formula & system & method & remark & reaction energy to the adsorbed products, relative to the separated reactants [eV] \\
\hline
non-crystalline HfO₂ with 6.7 surface OH groups per square nanometer & reaction [C2H5S2]* + HfCl4 → Cl* + [C2H5S2]HfCl3 at a full inhibitor layer of 1,2-ethanedithiol (bound by ethanedithiol + OH* → C2H5S2* + H2O; 3.3 per nm²), lateral cell area: 1.19 nm² & rev-vdW-DF2//r2SCAN+rVV10 & not checked against measurements; one patch of a glass that a learned potential made & -1.03 \\